Simulation summary

[DD-RSH-CAM] Zn2SnO4 (P4122), P on Sn's site (remark: this method missed its lab check): most positive stable charge state = 1 e, q_min (lowest stable charge state) = 0.00 e
[DD-RSH-CAM] ordered Ga0.75Al0.25P (P-43m, cubic), W substituting for Ga (W(Ga)), alloy with an ordered atomic arrangement: most positive stable charge state = 1 e, q_min (lowest stable charge state) = -1 e
[DD-RSH-CAM] zinc-blende aluminum antimonide, Li substituting for Al (Li(Al)) (remark: a further charge may be stable): most positive stable charge state = 0.00 e, q_min (lowest stable charge state) = -2 e
[HSE06] anatase TiO2 (I41/amd), Gd on Ti's site (remark: a charge may not be stable; a further charge may be stable; not checked against measurements): most positive stable charge state = 2 e
[HSE06] ordered Ga0.5Al0.5Sb (P-4m2, tetragonal), B substituting for Sb (B(Sb)), alloy with an ordered atomic arrangement (remark: a further charge may be stable): most positive stable charge state = 0.00 e, q_min (lowest stable charge state) = -2 e
[HSE06] BiSbTe3 (P2/m, monoclinic), Nb substituting for Sb (Nb(Sb)), alloy with an ordered atomic arrangement (remark: a charge may not be stable; this method missed its lab check): most positive stable charge state = 2 e, q_min (lowest stable charge state) = -1 e
[DD-RSH-CAM] sphalerite-type cadmium telluride, F interstitial defect (F(i)) (remark: a lower state may be missing; this method missed its lab check): most positive stable charge state = 1 e, q_min (lowest stable charge state) = -1 e
[DD-RSH-CAM] Al7BN8 (Cm, monoclinic), Ru substituting for Al (Ru(Al)), alloy with ordered site occupancy, 4b crystallographic site with 4 adjacent nitrogen atoms, 1.90 Å away on average: most positive stable charge state = 3 e
[DD-RSH-CAM] α-AlF3 (R-3c), Bi on Al's site (remark: the carriers may be the host's own; a charge may not be stable; a further charge may be stable): most positive stable charge state = 2 e
[r2SCAN with HSE06 band edges] lead zirconate titanate 50/50 (No. 160), Er dopant on a Pb site, Wyckoff 3a site, 9-fold coordinated by O, mean neighbour distance 2.77 Å (remark: a further charge may be stable; this method missed its lab check): most positive stable charge state = 1 e, q_min (lowest stable charge state) = 0.00 e
[HSE06] stibnite antimony trisulfide (Pnma, orthorhombic), Ru interstitial defect (Ru(i)) (remark: a lower state may be missing; a charge may not be stable; this method missed its lab check): most positive stable charge state = 6 e
[HSE06] Ga7AlAs8 (F-43m), Se on As's site, an ordered alloy, on the 16e site with 1 Al + 3 Ga neighbours at a mean 2.45 Å (remark: a further charge may be stable; this method missed its lab check): most positive stable charge state = 1 e, q_min (lowest stable charge state) = 0.00 e
[DD-RSH-CAM] InAlP2 (P-4m2), F on P's site (remark: a further charge may be stable): most positive stable charge state = 2 e
[r2SCAN with HSE06 band edges] ordered Ga0.25Al0.75P (P-43m, cubic), Sn substituting for Al (Sn(Al)), alloy with an ordered atomic arrangement (remark: this method missed its lab check): most positive stable charge state = 1 e, q_min (lowest stable charge state) = 0.00 e
[r2SCAN with HSE06 band edges] ordered Mg0.25Zn0.75Se (P-43m, cubic), Au substituting for Mg (Au(Mg)), alloy with an ordered atomic arrangement (remark: this method missed its lab check): most positive stable charge state = 1 e, q_min (lowest stable charge state) = -1 e
[DD-RSH-CAM] Mg3CdTe4 (P-43m), Si on Te's site, an ordered alloy (remark: a further charge may be stable): most positive stable charge state = 4 e, q_min (lowest stable charge state) = -2 e